Simulation summary

Crystal  Symmetry  Functional  Result
Zr2CP  P63/mmc  r2SCAN  ħω_p (intraband, unscreened) 4.24 eV; smallest principal value of unscreened ħω_p 2.06 eV; lowest volume plasmon energy Ep 19.02 eV; solar absorptance of an opaque sample 52 %; fraction of daylight transmitted by a 10-nm-thick film 29 %; width of the hyperbolic frequency range 0.51 eV
Ca3Mg2Ag  Cmmm  r2SCAN  ħω_p (intraband, unscreened) 4.84 eV; smallest principal value of unscreened ħω_p 4.51 eV; lowest volume plasmon energy Ep 9.65 eV; −ε′/ε″ (633 nm) 1.0; solar absorptance of an opaque sample 29 %; fraction of daylight transmitted by a 10-nm-thick film 48 %
yttrium thorium phosphide (YTh3P4)  Pm-3m  r2SCAN  ħω_p (intraband, unscreened) 5.11 eV; lowest volume plasmon energy Ep 1.61 eV; energy width of the transparent range above the plasmon 0.09 eV; solar absorptance of an opaque sample 52 %; fraction of daylight transmitted by a 10-nm-thick film 64 %; mean ε2 over 800–2500 nm (interband only, no Drude term) 2.0
lanthanum nickel oxide (LaNiO3)  I4/mcm  r2SCAN+U  ħω_p (intraband, unscreened) 3.06 eV; smallest principal value of unscreened ħω_p 2.90 eV; lowest volume plasmon energy Ep 10.77 eV; solar absorptance of an opaque sample 70 %; fraction of daylight transmitted by a 10-nm-thick film 74 %; width of the hyperbolic frequency range 0.00 eV
YbPdIn2 intermetallic  Cmcm  r2SCAN  ħω_p (intraband, unscreened) 4.08 eV; smallest principal value of unscreened ħω_p 3.87 eV; lowest volume plasmon energy Ep 11.42 eV; −ε′/ε″ (633 nm) 0.21; solar absorptance of an opaque sample 38 %; fraction of daylight transmitted by a 10-nm-thick film 27 %
Y4SiAs2S  P2/m  r2SCAN  ħω_p (intraband, unscreened) 2.04 eV; smallest principal value of unscreened ħω_p 1.82 eV; lowest volume plasmon energy Ep 16.26 eV; solar absorptance of an opaque sample 62 %; fraction of daylight transmitted by a 10-nm-thick film 42 %; width of the hyperbolic frequency range 0.00 eV
scandium copper silicide (ScCu4Si2)  P42/mnm  r2SCAN  ħω_p (intraband, unscreened) 3.86 eV; smallest principal value of unscreened ħω_p 3.31 eV; lowest volume plasmon energy Ep 16.94 eV; −ε′/ε″ (633 nm) 0.08; solar absorptance of an opaque sample 40 %; fraction of daylight transmitted by a 10-nm-thick film 32 %
Sc3RhZn2  Cmmm  r2SCAN  ħω_p (intraband, unscreened) 4.32 eV; smallest principal value of unscreened ħω_p 3.40 eV; lowest volume plasmon energy Ep 13.23 eV; −ε′/ε″ (633 nm) 0.07; solar absorptance of an opaque sample 44 %; fraction of daylight transmitted by a 10-nm-thick film 34 %
VNi7 intermetallic  Fm-3m  r2SCAN  ħω_p (intraband, unscreened) 3.46 eV; lowest volume plasmon energy Ep 10.75 eV; −ε′/ε″ (633 nm) 0.62; solar absorptance of an opaque sample 29 %; fraction of daylight transmitted by a 10-nm-thick film 14 %; mean ε2 over 800–2500 nm (interband only, no Drude term) 79
Y3Mg2RhIr2In  Amm2  r2SCAN  ħω_p (intraband, unscreened) 3.27 eV; smallest principal value of unscreened ħω_p 2.90 eV; lowest volume plasmon energy Ep 13.36 eV; −ε′/ε″ (633 nm) 0.12; solar absorptance of an opaque sample 40 %; fraction of daylight transmitted by a 10-nm-thick film 23 %
PdGaSn intermetallic  Pnma  r2SCAN  ħω_p (intraband, unscreened) 5.17 eV; smallest principal value of unscreened ħω_p 4.78 eV; lowest volume plasmon energy Ep 13.79 eV; −ε′/ε″ (633 nm) 0.30; solar absorptance of an opaque sample 35 %; fraction of daylight transmitted by a 10-nm-thick film 18 %
lanthanum magnesium zinc germanide (La2MgZn4Ge3)  P-4m2  r2SCAN  ħω_p (intraband, unscreened) 2.95 eV; smallest principal value of unscreened ħω_p 2.61 eV; lowest volume plasmon energy Ep 13.61 eV; solar absorptance of an opaque sample 44 %; fraction of daylight transmitted by a 10-nm-thick film 19 %; width of the hyperbolic frequency range 0.00 eV
SrAg2Au10 intermetallic  Fmmm  r2SCAN  ħω_p (intraband, unscreened) 5.07 eV; smallest principal value of unscreened ħω_p 4.67 eV; −ε′/ε″ (633 nm) 1.3; solar absorptance of an opaque sample 29 %; fraction of daylight transmitted by a 10-nm-thick film 43 %; width of the hyperbolic frequency range 0.00 eV
NiInSn3 intermetallic  C2/m  r2SCAN  ħω_p (intraband, unscreened) 4.08 eV; smallest principal value of unscreened ħω_p 3.72 eV; lowest volume plasmon energy Ep 13.41 eV; −ε′/ε″ (633 nm) 0.56; solar absorptance of an opaque sample 26 %; fraction of daylight transmitted by a 10-nm-thick film 11 %
NiRuGaAl intermetallic  Pmmm  r2SCAN  ħω_p (intraband, unscreened) 4.84 eV; smallest principal value of unscreened ħω_p 4.70 eV; lowest volume plasmon energy Ep 20.04 eV; −ε′/ε″ (633 nm) 0.15; solar absorptance of an opaque sample 46 %; fraction of daylight transmitted by a 10-nm-thick film 28 %
La2MgPt3Al4 intermetallic  P-4m2  r2SCAN  ħω_p (intraband, unscreened) 4.00 eV; smallest principal value of unscreened ħω_p 2.26 eV; lowest volume plasmon energy Ep 14.04 eV; −ε′/ε″ (633 nm) 0.39; solar absorptance of an opaque sample 38 %; fraction of daylight transmitted by a 10-nm-thick film 33 %
NiAs-type nickel bismuthide  -  r2SCAN  ħω_p (intraband, unscreened) 6.42 eV; smallest principal value of unscreened ħω_p 5.87 eV; lowest volume plasmon energy Ep 15.91 eV; −ε′/ε″ (633 nm) 0.46; solar absorptance of an opaque sample 32 %; fraction of daylight transmitted by a 10-nm-thick film 27 %
ScMoRh6  P4/mmm  r2SCAN  ħω_p (intraband, unscreened) 5.42 eV; smallest principal value of unscreened ħω_p 4.97 eV; lowest volume plasmon energy Ep 9.70 eV; −ε′/ε″ (633 nm) 0.39; solar absorptance of an opaque sample 30 %; fraction of daylight transmitted by a 10-nm-thick film 10 %
Cu5Au5In2  C2/m  r2SCAN  ħω_p (intraband, unscreened) 7.14 eV; smallest principal value of unscreened ħω_p 6.85 eV; −ε′/ε″ (633 nm) 1.4; solar absorptance of an opaque sample 23 %; fraction of daylight transmitted by a 10-nm-thick film 37 %; width of the hyperbolic frequency range 0.00 eV
YPd7Ga2 intermetallic  I4/mmm  r2SCAN  ħω_p (intraband, unscreened) 3.50 eV; smallest principal value of unscreened ħω_p 3.23 eV; −ε′/ε″ (633 nm) 0.04; solar absorptance of an opaque sample 42 %; fraction of daylight transmitted by a 10-nm-thick film 20 %; width of the hyperbolic frequency range 0.00 eV
NbMo5 intermetallic  Cmmm  r2SCAN  ħω_p (intraband, unscreened) 7.48 eV; smallest principal value of unscreened ħω_p 7.40 eV; lowest volume plasmon energy Ep 11.15 eV; −ε′/ε″ (633 nm) 0.05; solar absorptance of an opaque sample 33 %; fraction of daylight transmitted by a 10-nm-thick film 14 %
europium copper phosphide (EuCuP)  P63/mmc  r2SCAN  ħω_p (intraband, unscreened) 1.81 eV; smallest principal value of unscreened ħω_p 1.20 eV; lowest volume plasmon energy Ep 14.69 eV; solar absorptance of an opaque sample 64 %; fraction of daylight transmitted by a 10-nm-thick film 34 %; width of the hyperbolic frequency range 0.00 eV
Mg4PtAu  P4/mmm  r2SCAN  ħω_p (intraband, unscreened) 6.41 eV; lowest volume plasmon energy Ep 7.93 eV; −ε′/ε″ (633 nm) 1.3; solar absorptance of an opaque sample 24 %; fraction of daylight transmitted by a 10-nm-thick film 27 %; width of the hyperbolic frequency range 0.00 eV
YPd5Ga2  Immm  r2SCAN  ħω_p (intraband, unscreened) 4.53 eV; smallest principal value of unscreened ħω_p 3.60 eV; −ε′/ε″ (633 nm) 0.25; solar absorptance of an opaque sample 38 %; fraction of daylight transmitted by a 10-nm-thick film 21 %; width of the hyperbolic frequency range 0.00 eV